{"formula": "VTi4C2N3", "sg": "R3m", "case": "S substituting for N (site 3 of 3), 1 in every 12 substituted", "xc": "r2SCAN meta-GGA", "lattice constant a [angstrom]": 3.024, "lattice constant c [angstrom]": 37.08, "doped-site bond distance d_avg, averaged over the 6 nearest neighbours [angstrom]": 2.335, "relative variation of the volume per atom [%]": 2.830}
{"formula": "GdAgCu4", "sg": "F-43m", "xc": "GGA-PBEsol", "lattice constant a [angstrom]": 7.054, "experiment": "a = 7.163 Å (AuBe5 type, powder, X-ray diffraction)"}
{"formula": "Ta7Ge", "sg": "Fmmm", "xc": "r2SCAN meta-GGA", "lattice constant a [angstrom]": 6.577, "b-axis lattice constant [angstrom]": 6.581, "lattice constant c [angstrom]": 13.15, "theoretical density [g/cm^3]": 15.63, "mean nearest-neighbor separation [angstrom]": 2.826, "Ge–neighbour distance averaged over the 8 closest atoms [angstrom]": 2.856}
{"formula": "In2Te3", "sg": "Cm", "case": "As substituting for Te (3-fold site), 1 in every 21 substituted", "xc": "GGA-PBEsol", "lattice constant a [angstrom]": 7.492, "b-axis lattice constant [angstrom]": 13.04, "lattice constant c [angstrom]": 4.296, "doped-site bond distance d_avg, averaged over the 3 nearest neighbours [angstrom]": 2.621, "relative variation of the volume per atom [%]": -1.724}
{"formula": "Pt2Hf3Se10", "sg": "C2/m", "xc": "HSE06+D3", "lattice constant a [angstrom]": 14.17, "b-axis lattice constant [angstrom]": 3.714, "lattice constant c [angstrom]": 13.92, "theoretical density [g/cm^3]": 7.774, "mean nearest-neighbor separation [angstrom]": 2.573, "interaxial angle β in the conventional cell [degrees]": 90.22}
{"formula": "TlHBr2", "case": "(100) film, about 7 Å thick (on the ordered crystal's own axes)", "xc": "GGA-PBEsol", "lattice constant a [angstrom]": 7.334, "b-axis lattice constant [angstrom]": 7.946, "thickness excluding van der Waals radii [angstrom]": 6.409}
{"formula": "WO3", "sg": "P-42_1m", "case": "Mg substituting for W, 1 in every 8 substituted", "xc": "r2SCAN meta-GGA", "lattice constant a [angstrom]": 7.606, "lattice constant c [angstrom]": 3.917, "doped-site bond distance d_avg, averaged over the 6 nearest neighbours [angstrom]": 2.001, "relative variation of the volume per atom [%]": 1.535}
{"formula": "ZnAg2SiO4", "sg": "Pc", "case": "Rh substituting for Zn, 1 in every 4 substituted", "xc": "HSE06 hybrid DFT", "lattice constant a [angstrom]": 5.506, "b-axis lattice constant [angstrom]": 5.597, "lattice constant c [angstrom]": 8.832, "doped-site bond distance d_avg, averaged over the 4 nearest neighbours [angstrom]": 2.124, "relative variation of the volume per atom [%]": 1.643}
{"formula": "V5B2Ge", "sg": "Fmmm", "xc": "r2SCAN meta-GGA", "lattice constant a [angstrom]": 8.183, "b-axis lattice constant [angstrom]": 8.185, "lattice constant c [angstrom]": 10.82}
{"formula": "GaCsSe2", "sg": "C2/c", "case": "Cl substituting for Se, 1 in every 16 substituted", "xc": "HSE06 hybrid DFT", "lattice constant a [angstrom]": 7.859, "b-axis lattice constant [angstrom]": 12.67, "lattice constant c [angstrom]": 6.330, "doped-site bond distance d_avg, averaged over the 2 nearest neighbours [angstrom]": 2.813, "relative variation of the volume per atom [%]": 1.421}
{"formula": "c-Na3PSe4", "case": "Sb substituting for Se, 1 in every 16 substituted", "xc": "r2SCAN meta-GGA", "lattice constant a [angstrom]": 7.352, "average distance from the impurity site to its closest neighbour [angstrom]": 2.500, "relative variation of the volume per atom [%]": 1.636}
{"formula": "CaLaYAg", "sg": "P4mm", "xc": "r2SCAN meta-GGA", "lattice constant a [angstrom]": 3.617, "lattice constant c [angstrom]": 9.641, "theoretical density [g/cm^3]": 4.948, "mean nearest-neighbor separation [angstrom]": 3.253, "minimum interatomic distance [angstrom]": 3.084}
{"formula": "PbO", "sg": "P4/nmm", "xc": "HSE06+D3", "lattice constant a [angstrom]": 3.971, "lattice constant c [angstrom]": 5.223, "theoretical density [g/cm^3]": 9.000, "mean nearest-neighbor separation [angstrom]": 2.310, "Pb–neighbour distance averaged over the 4 closest atoms [angstrom]": 2.310, "experiment": "a = 3.976, c = 5.025 Å (tetragonal), density 9350 kg/m³ (red, 298 K)"}
{"formula": "Pb2CdS3", "sg": "Imm2", "case": "P substituting for S (4-fold site), 1 in 15", "xc": "r2SCAN meta-GGA", "lattice constant a [angstrom]": 4.153, "b-axis lattice constant [angstrom]": 17.18, "lattice constant c [angstrom]": 4.198, "doped-site bond distance d_avg, averaged over the 4 nearest neighbours [angstrom]": 2.734, "relative variation of the volume per atom [%]": -2.103}
{"formula": "ZnHf5Sb3", "sg": "P6_3/mcm", "case": "In substituting for Sb, 8.33% In doping", "xc": "r2SCAN meta-GGA", "lattice constant a [angstrom]": 8.561, "lattice constant c [angstrom]": 5.751, "doped-site bond distance d_avg, averaged over the 9 nearest neighbours [angstrom]": 3.019, "relative variation of the volume per atom [%]": 0.146}
{"formula": "Fe7Pt6Pd", "sg": "P4/mmm", "case": "Ru substituting for Fe (site 1 of 4), 14.3% Ru", "xc": "GGA-PBEsol", "lattice constant a [angstrom]": 2.688, "lattice constant c [angstrom]": 26.14, "doped-site bond distance d_avg, averaged over the 12 nearest neighbours [angstrom]": 2.708, "relative variation of the volume per atom [%]": 0.652}